First-principles data

## GaSb in R-3m, neutral Sb vacancy, 28-atom cell, Ga-rich
PBEsol results
ΔEf: 2.09 eV

## RbMnSe2 in I-4m2, (1 0 0) surface plane, 3.9 Å thin film
N12 results
net magnetization: 1.00 Bohr magnetons per atom

## Ta2Ru5As in Pbam, (1 0 0) surface plane, 5.4 Å thin film
r2SCAN results
DOS near EF (about ±0.2 eV): 0.885 states/eV per atom

## Ag2FeSnSe4 in Pmn21, Sb substituting for Sn, 1 in 4
HSE06 results
energy of substitution: 1.38 eV

## Tl2LaInO4 in P2/m
HSE06 results
lattice parameter a: 6.054 Å
length of lattice vector b: 3.551 Å
cell length c: 6.811 Å
density: 8.659 g/cm3
average nearest-neighbor distance: 2.428 Å
average nearest-neighbor distance around Tl (CN = 6): 2.919 Å

## rhombohedral LaGaO3 in R-3c, Pb substituting for Ga, 1 in 8
PBEsol results
theoretical largest energy gap near the Fermi level: 2.019 eV
theoretical energy gap between occupied and unoccupied states: 0.048 eV
experiment: undoped LaGaO3 (orthorhombic perovskite, Pnma): band gap = 4.4 eV

## NiCuZnAl in P4mm, (1 1 0) surface plane, 8.2 Å thin film
r2SCAN+rVV10 results
work function: 4.83 eV

## V2MoO6 in P4_2/mnm, (0 0 1) surface plane, 8.2 Å thin film
HSE06 results
work function: 4.22 eV

## Cu3Si in Pmmn, neutral Cu vacancy (site 2 of 2), 32-atom cell
LDA results
DOS near EF (about ±0.4 eV): 0.274 states/eV per atom

## ScSiSe3 in R-3, atomically thin sheet, 1-layer-thick film
r2SCAN results
E_vac − E_CBM: 4.86 eV

## SrNi2Si2 in I4/mmm
r2SCAN results
volume: 16.7 Å³/atom

## LaRuIn5 in P4/mmm, neutral In monovacancy (V_In) (12-fold site), supercell size: 28 atoms, reference: pure elements
HSE06 results
remark: doubtful: it includes the strain energy of another functional's geometry
ΔEf: 1.86 eV

## FrLiZnPo2 in I-4m2, (1 0 0) surface plane, 9.1 Å thin film
r2SCAN results
ionization potential: 4.29 eV

## NbCrP in P-62m
PBEsol results
DOS near EF (about ±0.2 eV): 0.804 states/eV per atom
spin polarization ratio near the Fermi energy: 10.06 %
G_VRH: 113.3 GPa
Young's modulus (Voigt–Reuss–Hill average): 295.5 GPa
elastic stiffness c11: 400.7 GPa
elastic stiffness c12: 158.3 GPa

## VWSn in I4/mmm
PET-OMat-S (machine-learned potential) results
elastic stiffness c44: 51.47 GPa
polycrystalline Poisson's ratio ν (Hill average): 0.307
longitudinal sound speed in the polycrystalline material: 4.381 km s⁻¹
transverse sound velocity vt of the polycrystalline aggregate: 2.312 km s⁻¹
elastic Debye temperature θD: 292.3 K

## zinc blende ZnS, Bi atom occupying a S lattice site (Bi_S), sublattice concentration 1/16
PET-OMat-S (machine-learned potential) results
energy of substitution: 3.68 eV

## HfTi2Ga2 in P4/mbm
r2SCAN results
theoretical energy gap: 0.00 eV

## InCrBF6 in P1, O atom occupying a F lattice site (O_F) (site 4 of 6), dopant: O, 8.33%
r2SCAN results
total spin moment ms of the cell: 7 Bohr magnetons
highest spin magnetic moment among all atomic sites: 3.062 Bohr magnetons

## NiCu6Zn in P4/mmm
r2SCAN results
lattice parameter a: 5.077 Å
cell length c: 3.569 Å

## TiCoAgAl in P4mm, (1 1 0) surface plane, 16.1 Å thin film
rVV10 results
DOS near EF (about ±0.2 eV): 0.858 states/eV per atom

## Ru2RhAl3 in P-3m1, (10-10) surface plane, 18.2 Å thin film
r2SCAN results
work function: 4.45 eV

## hexagonal-diamond Ge in P63/mmc, Pt substituting for Ge, 1 in 36
optPBE-vdW results
remark: doubtful: it includes the strain energy of another functional's geometry
energy of substitution: 0.13 eV

## RbSnCl3 (rubidium tin trichloride) in P2_1/m, (1 0 0) surface plane, 10.9 Å thin film
r2SCAN results
E_vac − E_CBM: 2.53 eV

## D019 Fe3Ga, Mg atom occupying a Fe lattice site (Mg_Fe), sublattice concentration 1/18
PBEsol results
DOS near EF (about ±0.4 eV): 0.786 states/eV per atom
spin polarization ratio near the Fermi energy: -17.20 %
total spin moment ms of the cell: 35.6 Bohr magnetons
highest spin magnetic moment among all atomic sites: 2.195 Bohr magnetons

## Ti3Ta in Imm2, (1 0 0) surface plane, 8.4 Å thin film
rev-vdW-DF2 results
remark: doubtful: it includes the strain energy of another functional's geometry
E_surf: 2.23 J/m²

## RbCrSe2 in R-3m, (11-20) surface plane, 3.8 Å thin film
mBEEF results
work function: 3.71 eV

## CrMnRuSb in F-43m
PET-OMat-S (machine-learned potential) results
longitudinal sound speed in the polycrystalline material: 4.752 km s⁻¹
transverse sound velocity vt of the polycrystalline aggregate: 2.586 km s⁻¹
elastic Debye temperature θD: 349.8 K

## Co5Pt3Pd2 in P4/mmm, Au atom occupying a Co lattice site (Au_Co) (next to 4 Co, 4 Pd and 4 Pt), dopant: Au, 10%
LDA results
DOS near EF (about ±0.4 eV): 1.319 states/eV per atom
spin polarization ratio near the Fermi energy: -59.64 %
total spin moment ms of the cell: 20.01 Bohr magnetons
highest spin magnetic moment among all atomic sites: 1.883 Bohr magnetons

## Ca2GaSi in Amm2, (0 1 0) surface plane, 4.4 Å thin film
SevenNet-0 (machine-learned potential) results
E_surf: 0.65 J/m²

## SrCdAsI in R-3m
HSE06+D3 results
volume: 32.7 Å³/atom

## LuLaO2 in R-3m, (11-20) surface plane, 5.1 Å thin film
SevenNet-l3i5 (machine-learned potential) results
E_surf: 1.02 J/m²

## HfMoSn3Se10 in Cm, atomically thin sheet, 1-layer-thick film
rev-vdW-DF2 results
formation enthalpy: -0.41 eV atom⁻¹